## Li2AuAs in Fm-3m
SevenNet-0 (machine-learned potential) results
formation energy: -0.45 eV per atom

## P2Te in P4/nmm
LDA results
remark: doubtful: it includes the strain energy of another functional's geometry
formation energy: 0.14 eV per atom

## KLaZr2Se6 in P4/mmm
PBEsol results
formation energy: -1.34 eV per atom

## CoNi3Cu8 in Pm-3m
r2SCAN results
remark: doubtful: it includes the strain energy of another functional's geometry
formation energy: 0.52 eV per atom

## Ba2ZrTiO6 in P4mm
PBE results
remark: doubtful: it includes the strain energy of another functional's geometry
formation energy: -3.19 eV per atom

## ScIn2GaO6 in R3
MACE-MPA-0 (machine-learned potential) results
formation energy: -2.24 eV per atom

## Pb2HgSTe2 in P3m1
PET-MAD-S 1.6 (machine-learned potential) results
formation energy: -0.31 eV per atom

## PdSi in P213
PBE results
formation energy: -0.37 eV per atom
observed: PdSi (Pnma): formation enthalpy -57.7 kJ/mol (298 K)